Simulation summary

monoclinic S (space group P2$_{1}$/c, #14)
functional: HSE06+D3(BJ)
calculated E$_{g}$: 3.31 eV
expt.: S (Fddd): band gap = 2.6 eV (300 K)

trigonal Ir$_{2}$Ni (space group P$\bar{3}$m1, #164), (11$\bar{2}$0)-plane biaxial strain: -1.5%
functional: hybrid DFT (HSE06)
average volume per atom: 12.7 Å^3/atom

rhombohedral MgPb$_{4}$S$_{4}$Se (space group R3m, #160)
functional: DFT (r2SCAN)
calculated E$_{g}$: 0.65 eV

triclinic CdHg$_{2}$ZnS$_{4}$ (space group P1, #1)
functional: DFT-PBEsol
average volume per atom: 23.6 Å^3/atom

hexagonal Fe$_{3}$Sn (space group P6$_{3}$/mmc, #194)
functional: DFT-PBEsol
lattice parameter a: 5.351 Å
c-axis length: 4.254 Å
density: 9.012 g/cc
mean nearest-neighbour (NN) spacing: 2.499 Å
shortest Fe–neighbor distance in the first coordination shell: 2.440 Å
largest Fe–ligand distance in the first coordination shell: 2.912 Å
expt.: a = 5.44, c = 4.36 Å (D0_19, oxygen-stabilised phase)

SnSi5C2 (space group Pmm2)
functional: GFN1-xTB (tight binding)
remark: doubtful: it relaxed to a cell whose proportions differ from the given one's by over 8%
average volume per atom: 14.7 Å^3/atom

CsRbAgP (space group P21/m)
functional: MACE-MPA-0 (machine-learned potential)
bulk modulus B$_{0}$: 20 GPa

K2FeSe2O6 (space group R-3m)
functional: B3LYP
remark: doubtful
calculated E$_{g}$: 3.81 eV